Simulation summary

Compound	Symmetry	Case	Method	Remark	Result
amorphous InGaZnO4 with 6.9 OH per nm²	-	band of the O-H stretch of OH bonded to Ga and In (one mode per cell) at the reacting site after the step O-H* + O-SiH2(NEt2)* → (O)2SiH2* + HNEt2 (earlier: SiH2(NEt2)2 binds at O-H and loses NEt2 as HNEt2), 1.2 nm² cell	r2SCAN+rVV10	one small patch, and a learned potential made the glass; the product may have lower forms	average length of the bonds undergoing the stretching vibration 0.965 Å; longitudinal Cartesian force constant between the bonded atoms 48.8 eV/Å²
Co substituting for Ru at the coincidence interface of RuAl(110) with Si-terminated 3C-SiC(111)	-	one solute atom per 1.64 nm², matched at 13:20 surface cells, rotated by 16.1°, SiC strained by 0.8% and -1.3%	RPBE	the same calculation in r2SCAN missed its lab check; an idealized interface, with no sites tried inside the SiC	Rice-Wang change in cleavage work per impurity atom (negative when embrittling), impurity left on the RuAl side of the cleaved interface 0.07 eV
amorphous In-Zn oxide (In:Zn = 5:1)	-	O atom (bonded to 2 In and 2 Zn; 2.70 Å from the defect) at interstitial H (charge -1; as a hydroxyl; nearest metals Zn at 2.5 Å, Zn at 2.6 Å, In at 2.7 Å, In at 2.7 Å and In at 2.8 Å)	DFT-r2SCAN	such values missed their lab check; a learned potential made the glass; it may ionize in a larger cell; metals trap two of the electrons, and in HSE06 such forms are almost never as stable as charge +1	oxygen-17 quadrupolar coupling C_Q -1.70 MHz; EFG tensor asymmetry 0.21
amorphous Ga-Zn oxide (Ga:Zn = 5:1)	-	Zn atom (bonded to 5 O; 3.68 Å from the defect) at interstitial H (charge +1; as a hydroxyl; nearest metals Ga at 2.4 Å, Ga at 2.5 Å, Ga at 2.5 Å, Zn at 3.0 Å and Ga at 3.1 Å)	DFT-r2SCAN	not checked against measurements; a learned potential made the glass; without the cell's charged background, about 0.2 eV higher per unit of positive charge; with the core hole its sign may differ	Zn 1s BE shift (initial state only) vs. mean Zn BE of the defect-free film -0.19 eV; initial-state Zn 1s core-level binding energy shift relative to the same atom in the defect-free structure 0.02 eV
the reaction RhCl(PF3)2* → Rh(PF3)2* + Cl* on Rh(211) precovered with 5.6 Cl per nm²	-	1.78 nm² cell	harmonic transition-state theory on optB88-vdW//rev-vdW-DF2	the same calculation in rev-vdW-DF2 missed its lab check on clean surfaces' barriers; a bond is so stretched that an adsorbate may be little more than its pieces; an adsorbed state may be short-lived; it may split as it lands; the saddle has no imaginary mode on a rigid slab; may be too fast, as any rise to the separated fragments isn't counted	log10(k1/s⁻¹), forward step, T = 200 °C 10.1; log10(k1/s⁻¹), forward step, T = 300 °C 10.5; log10(k1/s⁻¹), forward step, T = 400 °C 10.8
SnF4 surface with (001) orientation	-	reaction Sn* + 4 F* + 3 CH3OH(g) → Sn vacancy + SnF(OCH3)3(g) + 3 HF(g) at a top Sn atom (originally bonded to 6 F), surface area of 1.65 nm² per cell	rev-vdW-DF2//r2SCAN+rVV10	r2SCAN+rVV10 missed its lab check on which materials etch	total reaction energy per atom removed 4.01 eV
a-InGaO (In:Ga = 1:5)	-	O atom (bonded to 1 In and 2 Ga; to 1 In and 3 Ga without the defect; 2.90 Å from the defect) at an O vacancy holding one H (charge -1; as H on metal; the missing O was bonded to 3 Ga; nearest metals Ga at 2.0 Å, Ga at 2.2 Å, Ga at 2.2 Å, Ga at 3.4 Å and In at 3.5 Å)	DFT-r2SCAN	such values missed their lab check; a learned potential made the glass; it may ionize in a larger cell; metals trap two of the electrons, and in HSE06 such forms are almost never as stable as charge +1	oxygen-17 quadrupolar coupling C_Q 3.58 MHz; EFG tensor asymmetry 0.77
reaction Ti(N(CH3)2)3(Cp)* → Ti(N(CH3)2)3* + (Cp)* on Si-terminated C54-TiSi2(111) precovered with 4.4 I per nm²	-	in-plane cell area 1.82 nm²	harmonic transition-state theory on rev-vdW-DF2	this method missed its lab check on clean surfaces' barriers; the layer rearranges into a higher form than its reference, and a lower one may exist; only an estimate, as no saddle converged; may be too fast, as any rise to the separated fragments isn't counted	log10(k1/s⁻¹), forward step, T = 200 °C -5.0; log10(k1/s⁻¹), forward step, T = 300 °C -2.2; log10(k1/s⁻¹), forward step, T = 400 °C -0.3; log10 of the reactive sticking coefficient at 300 °C, neglecting site blocking by the layer -15.8
hexagonal Ru	P6_3/mmc	substitutional Al-P pair (both on Ru sites), 2.90 Å pair in a 96-site cell, parent sites 2.65 Å apart, 2 host atoms common to both first shells	DFT-r2SCAN	-	d_min(P-Ru) 2.51 Å; off-centre shift of phosphorus relative to its lattice site 0.25 Å
diamond cubic Si	Fd-3m	C at an interstitial site (C_i), M_tot = 0 μ_B at q = 0, M_tot = 1 μ_B at q = -1	HISS	such values missed their lab check	emission linewidth at 0 K for electron capture by the 0 charge state 0.04 eV; emission linewidth at 0 K for hole capture by the -1 charge state 0.17 eV
reaction Cu(P(CH3)3)(Cp)* → Cu(Cp)* + P(CH3)3* on Al-terminated θ-CuAl2(001) precovered with 21.9 Cu per nm²	-	in-plane cell area 1.83 nm²	optB88-vdW//rev-vdW-DF2	the same calculation in rev-vdW-DF2 missed its lab check on clean surfaces' barriers; the layer has a lower arrangement that the search missed; the layer is metastable	saddle-point energy with respect to the gaseous reactant -2.55 eV; TS energy shift, covered minus clean surface, gas-referenced -0.97 eV
α-Al2O3	R-3c	Y–O complex (Y_Al–O_i), charge +1, spin 1/2, about C1 symmetry, nucleus: O with 4 Al at 1.86 to 2.03 Å, 2.33 Å from the atom with the most spin	r2SCAN on HSE06 geometries	-	eQV_zz/h at the ¹⁷O nucleus 1.38 MHz; spin density integrated over the atom's Voronoi cell 0.120 electrons
clean (111) facet of bixbyite-structured In2O3	-	F atom (in F5W; bonded to W; F-W 1.88 Å) of reacted WF6 (split into F5W (on In and O) and F (on In)), surface coverage 0.56 nm⁻²	r2SCAN ΔSCF on r2SCAN+rVV10 geometries	its lab check passed, but had no case like this; other products may be lower; less sure, as electrons probably drifted into a level that the hole pulls down	F 1s binding energy (referenced to the vacuum level of the adsorbate-free surface, calibrated to one measured line) 690.32 eV
exchange reaction Ta(CH3)3Cl2(g) + Zn(C2H5)2(g) → Ta(C2H5)(CH3)2Cl2(g) + Zn(C2H5)(CH3)(g)	-	-	ωB97M-V//ωB97X-D3(BJ)	not checked against measurements	ΔH_rxn at 298 K -13.6 kJ/mol; ΔrG(100 °C, 1 bar) -18.3 kJ/mol; ΔrG(200 °C, 1 bar) -19.6 kJ/mol; ΔrG(300 °C, 1 bar) -20.8 kJ/mol; ΔrG(400 °C, 1 bar) -22.1 kJ/mol
one F atom on free-standing graphene with a 21.8° tilt boundary of pentagons and heptagons	-	-	HSE06-D3(BJ) on r2SCAN+rVV10 geometries	barely checked against measurements	E_ads at the preferred site (vs. isolated atom, > 0 if bound) 1.90 eV; deepest-site energy with respect to half a F2 molecule -1.14 eV; relative stability vs an adatom on the pristine sheet at the deepest site (negative = more stable) -0.66 eV
non-crystalline In–Ga–Zn oxide with [In]:[Ga]:[Zn] = 2:1:2	-	O atom (bonded to 1 In, 1 Ga and 1 Zn; to 2 In, 1 Ga and 1 Zn without the defect; 2.38 Å from the defect) at an O vacancy (charge +2; the missing O was bonded to 2 In and 1 Zn; nearest metals In at 2.3 Å, Zn at 2.6 Å, Zn at 2.8 Å, In at 2.9 Å and Zn at 3.2 Å)	HSE06 on r2SCAN geometries	such values missed their lab check; a learned potential made the glass	oxygen-17 quadrupolar coupling C_Q 4.60 MHz
[Hg(C2H7NO)(H2O)3]²⁺ = [Hg(C2H7NO)(OH)]⁺ + 2 H2O + H⁺ (aqueous)	-	ligand, in any protonation state: ethanolamine	PBE0-D3(BJ)/SMD//B3LYP-D4 with 12 explicit outer waters	the same calculation in ωB97M-V/SMD missed its lab check; the method's mean absolute error on like measurements is 2.2 log units	dissociation constant (pKa, 25 °C) 0.7
ordered Hf0.5Zr0.5O2	Pc	La–Sc complex (La_Zr–Sc_Hf), ordered alloy, ground-state structure in each charge state	DFT-HSE06	not checked against measurements	defect relaxation volume for q = 0 13.2 Å³; biaxial strain coefficient of the formation energy, (001) plane, tensile strain positive, charge state q = 0 -189 meV/%; strain derivative of the defect formation energy under uniaxial tension along [100], charge state 0 -75 meV/%
Ru_2 on hydroxylated monoclinic HfO2(-111) (2.3 terminal, 2.3 bridging OH per nm²)	-	minimum-energy surface-parallel geometry	r2SCAN+rVV10	-	shortest Ru-Ru distance in the cluster 2.16 Å; shortest interatomic distance to O in the surface 2.01 Å; net Bader charge of the cluster 0.19 e; cluster net spin magnetic moment from Hirshfeld analysis 2.0 μB; cluster–substrate binding energy excluding the relaxation of the detached cluster (positive = bound) 3.24 eV
non-crystalline MgSiO3	-	one N2 molecule, site of lowest insertion energy in one supercell, nearest atom of the unperturbed glass 2.36 Å from its center, tightest contact N–Mg 2.30 Å, thermal motion neglected	r2SCAN+rVV10	a learned potential made the glass	Bader charge q_mol of the molecule -0.09 e; molecular bond distance d_mol 1.111 Å; maximum host-atom displacement 0.28 Å; E_strain (glass) 0.31 eV
a-GaZnO (Ga:Zn = 1:5)	-	O atom (neighbours Ga at 1.86 Å (which has 4 O), Zn at 1.99 Å (4 O), Zn at 1.99 Å (2 O), Zn at 2.14 Å (5 O); 3.02 Å from the defect) at an O vacancy holding one H (charge 0; as H on metal; the missing O was bonded to 2 Ga and 1 Zn; nearest metals Ga at 1.7 Å, Zn at 2.0 Å, Ga at 2.9 Å, Zn at 3.0 Å and Zn at 3.3 Å)	HSE06 on r2SCAN geometries	not checked against measurements; a learned potential made the glass; it may ionize in a larger cell; this form is never the stable one in HSE06	¹⁷O isotropic hfcc -74.2 MHz; smallest-magnitude principal value of the ¹⁷O hyperfine tensor -67.8 MHz; intermediate-magnitude ¹⁷O A-tensor principal component -68.2 MHz; largest-magnitude principal value of the ¹⁷O hyperfine tensor -86.7 MHz
hexagonal TaB2	P6/mmm	vacancy-assisted W migration, substituting for Ta, as a complex with a vacant Ta site	HSE06 on r2SCAN geometries	not checked against measurements; a hybrid on so coarse a k-mesh is unreliable in a metal; activation energies built on it missed their lab check	activation energy for migration within the (001) plane 5.85 eV
the reaction HCOOH* + Br* → HCOO* + HBr* on W(110)	-	-	harmonic transition-state theory on r2SCAN+rVV10//rev-vdW-DF2	the same calculation in rev-vdW-DF2 missed its lab check on barriers	base-10 logarithm of the per-site forward rate constant in s⁻¹ at 200 °C and unit coverages -2.0; base-10 logarithm of the per-site forward rate constant in s⁻¹ at 300 °C and unit coverages 0.8; base-10 logarithm of the per-site forward rate constant in s⁻¹ at 400 °C and unit coverages 2.7; log10 of the reverse reaction rate per site in s⁻¹ at unit coverages and 300 °C 12.2
single adatom of Nb on a one-layer-thick WS2 sheet	-	-	rev-vdW-DF2	the same calculation in r2SCAN+rVV10 missed its lab check on metal adatoms; a closer site of lower spin may have been missed; the adatom is metastable, as it's lower once it enters or rearranges the surface	adatom binding energy relative to the free atom (negative = bound) -2.414 eV
gaseous Ta(NEt)I3	-	name: (ethylimido)triiodotantalum	binary-encounter-Bethe (BEB) theory on G0W0 levels//ωB97X-D3(BJ)	not checked against measurements	total ionization cross section at an incident electron energy of 10 eV 0.346 Å²; total ionization cross section at an incident electron energy of 12 eV 2.80 Å²; total ionization cross section at an incident electron energy of 15 eV 7.87 Å²; total ionization cross section at an incident electron energy of 20 eV 15.0 Å²; total ionization cross section at an incident electron energy of 30 eV 23.6 Å²; total ionization cross section at an incident electron energy of 50 eV 28.8 Å²
(0001) face of low quartz (α-SiO2), terminated by geminal silanols at 9.7 per nm²	-	Al atom (in C6H20AlN3; bonded to 3 N, and to O of the surface) of reacted Al(NMe2)3 (turned into C6H20AlN3 (with H2 from the slab, on O)), surface coverage 0.70 nm⁻²	PBEsol ΔSCF on r2SCAN+rVV10 geometries	not checked against measurements; other products may be lower	core-level Al 2p3/2 binding-energy shift (relative to Al bonded to 3 N in gaseous Al(NMe2)3) 1.44 eV
β-Si3N4 (0001) facet functionalized with NH2 at 6.0/nm² and NH at 6.0/nm²	-	N atom (in C6H18N3Si; bonded to 2 C and Si; one of 3 alike) of the adsorbed product of the step N-H* + SiH(NMe2)3 → N-Si(NMe2)3* + H2, surface coverage 0.67 nm⁻²	PBEsol ΔSCF on r2SCAN+rVV10 geometries	its lab check passed, but had no case like this; the product may have lower forms	N 1s binding energy (referenced to the vacuum level of the adsorbate-free surface, calibrated to one measured line) 402.67 eV; N 1s BE shift from the substrate signal 2.12 eV
INT3 species formed when aqueous HF cleaves the Ge-O bond of the GeO2 cluster model Ge(OGeH3)2(OH)-OGeH3	-	3 further explicit waters, etchant at 1 mol/L, associative path; at this point: adduct	B3LYP-D4/C-PCM	-	d(Ge–O) for the bond to the leaving group 1.988 Å; new Ge–F bond length 1.854 Å; ∠(new ligand–central atom–leaving group) 177 degrees
unsupported 8-cation-layer ZrO2 (112) slab cleaved from the tetragonal P42/nmc phase	-	indices based on a 3.6 × 3.6 × 5.2 Å unit cell, F substituted for 3 O per 37 Å² on each face, 2 F per O removed	r2SCAN+rVV10	not checked against measurements; the bare film is only metastable; it may have no barrier to the lower form; only metastable	substitution energy per O replaced with 2 F, relative to the clean slab, with HF as reactant and H2O as by-product (negative if exothermic) -2.336 eV; ionisation energy change ΔIE from the bare film (bulk band-edge reference, two-face average) 2.75 eV
BaZrO3 (perovskite, 8 f.u.) with Er-for-Zr substitution (×2) and O vacancy (×1)	-	lowest-total-energy arrangement found, relaxed lattice and positions, Pmm2, c ≥ b ≥ a in pseudocubic axes	PBEsol on r2SCAN+rVV10 geometries	not checked against measurements	average barium Born charge along a 2.78 e; mean barium dynamical effective charge along the b axis 2.64 e; Born effective charge along c averaged over all Ba ions 2.72 e; average zirconium Born charge along a 6.02 e; mean zirconium dynamical effective charge along the b axis 5.78 e; Born effective charge along c averaged over all Zr ions 5.78 e
Si2N2O	Cmc21	Mn on Si's site, charge +1, spin 1, about C1 symmetry, nucleus: N with 1 Mn at 1.76 Å and 2 Si at 1.76 Å, 1.76 Å from the atom with the most spin, the higher in isotropic coupling's size of 2 such	DFT-HSE06	-	¹⁴N isotropic hyperfine coupling constant -3.91 MHz; dipolar hyperfine coupling T of ¹⁴N (A∥ = A_iso + 2T) -2.12 MHz; spin density integrated over the atom's Voronoi cell 0.005 electrons; spin-up minus spin-down s occupation in the atom's PAW sphere -0.003 electrons; p-orbital spin population in the atom's PAW sphere -0.010 electrons
aqueous conversion of [Ru(NO3)(OH)3(H2O)2] (octahedral, triplet, ligand bound by 1 O) to [Ru(NO3)(OH)3(H2O)2] (octahedral, singlet, ligand bound by 1 O)	-	ligand, in any protonation state: nitrate	LC-ωPBE-D3(BJ)/SMD//B3LYP-D4 with no outer waters	not checked against measurements	standard-state Gibbs free energy change (25 °C) 23.5 kJ/mol